| Formula | System | Method | Remark | Result |
|---|---|---|---|---|
| amorphous SiO2 with 4.1 OH per nm² | reaction [C5H13O2Si]* + Ru(chd)(CO)3 → [C5H13O2Si]Ru(chd)(CO)2* + CO (Ru(chd)(CO)3 = tricarbonyl(1,3-cyclohexadiene)ruthenium) at a full inhibitor layer of trimethoxy(propyl)silane (bound by Si(nPr)(OMe)3 + H* → SiC5H13O2* + CH4O; 2.8 per nm²), less one molecule per cell,, 1.45 nm² cell | ωB97M-V//r²SCAN+rVV10 | not checked against measurements; an unconfirmed saddle; one patch of a glass that a learned potential made; the slab has a lower form | energy of the transition state with respect to the separated reactants 0.94 eV; activation barrier from the adsorbed state 1.71 eV |
| amorphous HfO2 surface with an OH density of 6.7 nm⁻² | reaction O-H* + HfCp(NMe2)3 → O-Hf(C5H5)(NMe2)2* + HNMe2 (HfCp(NMe2)3 = (cyclopentadienyl)tris(dimethylamido)hafnium), surface cell area 1.19 nm² | rev-vdW-DF2//r²SCAN+rVV10 | r2SCAN+rVV10 missed its lab check on barriers; a lower path may exist; one patch of a glass that a learned potential made | energy of the transition state with respect to the separated reactants -1.40 eV |
| amorphous Al2O3 surface with an OH density of 7.2 nm⁻² | reaction O-H* + MoCl5 → O-MoCl4* + HCl at a full inhibitor layer of acetic acid (bound by AcOH + OH* → C2H3O2* + H2O; 5.4 per nm²), surface cell area 1.11 nm² | optB88-vdW//r²SCAN+rVV10 | not checked against measurements; a higher saddle may lie on the way; a surface atom is drawn up, over an unknown barrier; an unconfirmed saddle; one patch of a glass that a learned potential made; other bonds change too; the reference layer relaxed to a lower form; the slab has a lower form | energy of the transition state with respect to the separated reactants 1.49 eV; activation barrier from the adsorbed state 2.73 eV; TS energy on the inhibited surface relative to that on the uninhibited surface, each at its best site 2.72 eV |
| clean Mo(110) | reaction [C6H5N]H* + GaMe3 → [C6H5N]GaMe2* + CH4 (GaMe3 = trimethylgallium) at a full inhibitor layer of aniline (bound by aniline → C6H6N* + ½ H2; 2.6 per nm²), surface cell area 1.54 nm² | rev-vdW-DF2//r²SCAN+rVV10 | not checked against measurements | energy of the transition state with respect to the separated reactants 0.94 eV; activation barrier from the adsorbed state 1.54 eV; reaction energy from the separated reactants to the adsorbed products -0.71 eV; ΔEr for non-interacting reactants going to non-interacting products -0.56 eV |
| amorphous Si3N4 film surface with NH2 and NH site densities of 4.3 and 4.3 nm⁻², respectively | reaction [C2H2N3]* + Ru(EtCp)2 → EtCp* + [C2H2N3]Ru(EtCp) (Ru(EtCp)2 = bis(ethylcyclopentadienyl)ruthenium) at a full inhibitor layer of 1,2,4-triazole (bound by triazole + NH2* → C2H2N3* + NH3; 3.4 per nm²), less one molecule per cell,, surface cell area 1.16 nm² | optB88-vdW//r²SCAN+rVV10 | not checked against measurements; from a constrained structure, not a true saddle; its edge-sharing tetrahedra may be unusually reactive; one patch of a glass that a learned potential made; the slab has a lower form | energy of the transition state with respect to the separated reactants 4.06 eV; activation barrier from the adsorbed state 5.42 eV |
| clean W(110) | reaction Mo(cht)(CO)3 → Mo(cht)(CO)3* (between the inhibitors; Mo(cht)(CO)3 = tricarbonyl(cycloheptatriene)molybdenum) at a full inhibitor layer of 3-hexyne (bound by hexyne → C6H9* + ½ H2; 3.4 per nm²), less one molecule per cell,, surface cell area 1.48 nm² | optB88-vdW//r²SCAN+rVV10 | not checked against measurements; the top may be a constrained point on the way into the layer | energy of the transition state with respect to the separated reactants -0.20 eV; activation barrier from the adsorbed state 0.66 eV |
| clean Cu(111) | reaction Hf(NMe2)4 → Hf(NMe2)3* + NMe2* (Hf(NMe2)4 = tetrakis(dimethylamido)hafnium) at a full inhibitor layer of ethanol (bound by EtOH → C2H5O* + ½ H2; 4.7 per nm²), surface cell area 1.48 nm² | r²SCAN+rVV10 | not checked against measurements; from a constrained structure, not a true saddle; includes a rearrangement of the surface; the inhibitors move aside, over an unknown barrier | energy of the transition state with respect to the separated reactants 0.65 eV; activation barrier from the adsorbed state 1.29 eV |
| clean (100) surface of TiN | reaction MoO2Cl2 → MoO2Cl* + Cl* at a full inhibitor layer of acetylacetone (enol) (bound by Hacac → C5H7O2* + ½ H2; 3.4 per nm²), less one molecule per cell,, surface cell area 1.78 nm² | rev-vdW-DF2//r²SCAN+rVV10 | not checked against measurements; its electronic state is in doubt; the top may be a constrained point on the way into the layer | energy of the transition state with respect to the separated reactants -0.62 eV; TS energy on the inhibited surface relative to that on the uninhibited surface, each at its best site 2.63 eV |
| clean Ru(0001) | reaction MoO2Cl2 → MoO2Cl2* (between the inhibitors) at a full inhibitor layer of (dimethylamino)trimethylsilane (bound by SiMe3(NMe2) → SiC5H14N* + ½ H2; 1.9 per nm²), surface cell area 1.57 nm² | r²SCAN+rVV10 | not checked against measurements; a lower path may exist; the inhibitors move aside, over an unknown barrier; the top may be a constrained point on the way into the layer | energy of the transition state with respect to the separated reactants -0.75 eV; activation barrier from the adsorbed state 0.57 eV |
| Si-rich a-SiN:H with 13 at.% H (Si52N56H16 model) | reaction Si-N + NH3 → Si-NH2 + H-N of one molecule with one Si-N bond, on average for 3 bonds taken as representative | PBE0-D3(BJ) on r²SCAN+rVV10 geometries | barely checked against measurements; the glass is a bond-switching model; probably about 0.2 eV too low, to judge by coupled cluster on molecules; many such bonds gave no path; at some sites the attacked bond doesn't fully break; at some sites it includes a lasting rearrangement of the glass; at some sites a higher saddle may lie on the way | barrier height ΔE‡ relative to the infinitely separated molecule and glass 2.39 eV |
| amorphous HfSiO4 | reaction Si-O + H2O → Si-OH + H-O of one molecule with one Si-O bond, lowest found in a search over such bonds | PBE0-D3(BJ) on r²SCAN+rVV10 geometries | barely checked against measurements; a learned potential made the glass; probably about 0.2 eV too low, to judge by coupled cluster on molecules; the search is unsure in glasses with a metal; the attacked bond doesn't fully break | barrier height ΔE‡ relative to the infinitely separated molecule and glass -0.33 eV |
| amorphous Ta2O5 surface with an OH density of 4.7 nm⁻² | reaction O-[C4H12NSi]* + MoO2Cl2 → O-MoOCl2(O[C4H12NSi])* at a full inhibitor layer of bis(dimethylamino)dimethylsilane (bound by SiMe2(NMe2)2 + H* → SiC4H12N* + C2H7N; 3.1 per nm²), surface cell area 1.27 nm² | HSE06-D3(BJ)//r²SCAN+rVV10 | not checked against measurements; one patch of a glass that a learned potential made; the slab has a lower form | energy of the transition state with respect to the separated reactants 1.41 eV; activation barrier from the adsorbed state 2.33 eV; reaction energy from the separated reactants to the adsorbed products -0.15 eV |